First-principles data

[PET-OMat-S (machine-learned potential)] monoclinic FeZnB8 [C2/m, no. 12]: bulk modulus = 183 GPa
[PBEsol] tetragonal SrAlS2F [P4/mmm, no. 123]: bulk modulus = 87 GPa